Calculated properties

Compound, Symmetry, Case, Functional, Remark, Result
GaCeO₃, #62, "(001) facet, 8.1 Å film", PBEsol+SOC, -, E_surf 1.04 J/m²
Os₃O₆BrCl₅, #42, -, rev-vdW-DF2, doubtful: it relaxed to a cell whose proportions differ from the given one's by over 8%, computed energy gap 0.00 eV
Ta3Al, Cmcm, "(001) surface, 4.7 Å film", SevenNet-l3i5 (machine-learned potential), -, E_surf 1.57 J/m²
IrV₈, #139, "(110) facet, 6.3 Å film", DFT-PBEsol, -, vacuum work function 4.86 eV
Y6SbTe3S2, C2/m, -, vdW-DF3-opt2, doubtful: it includes the strain energy of another functional's geometry, ΔE_f -1.64 eV atom⁻¹
Ni₂PdCa, #166, "neutral vacancy on the Ca sublattice (VCa) (6-fold site), 36-atom cell", hybrid DFT (HSE06), -, electronic density of states near the Fermi level (within about 0.4 eV) 0.259 states/eV per atom; spin polarisation of the electronic states near the Fermi level -15.11 %; total spin moment m_s of the cell 13.01 Bohr magnetons; largest atomic spin magnetic moment 1.030 Bohr magnetons
Zr₂S₃, #148, "Sc-on-Zr substitution (ScZr) (site 2 of 3), 1 in 16", AM05, doubtful: it includes the strain energy of another functional's geometry, substitution energy -0.61 eV
In₂Mg, #15, -, vdW-DF3-opt1, -, electronic density of states near the Fermi level (within about 0.4 eV) 0.404 states/eV per atom
chalcopyrite CuBSe2, I-42d, "Ga substituting for Cu, 1 in 8", r²SCANh, -, computed largest energy gap near the Fermi level 0.389 eV; computed HOMO-LUMO gap 0.000 eV
MnCaSb₂, #129, -, PBEsol+DMFT, not the ground state, largest screened d-shell local moment in the paramagnetic phase 3.340 Bohr magnetons; largest instantaneous d-shell moment m_inst 3.514 Bohr magnetons
Sc₃C₂Sb, #194, "neutral vacancy on the C sublattice (VC), 36-atom cell, from the pure elements", r²SCAN+rVV10, -, E_form 0.05 eV
Sn₂Zn₂La₃, #71, -, MACE-MPA-0 (machine-learned potential), -, wavenumber of the lowest-lying optical phonon at the Brillouin zone centre (negative if imaginary) 38.51 cm-1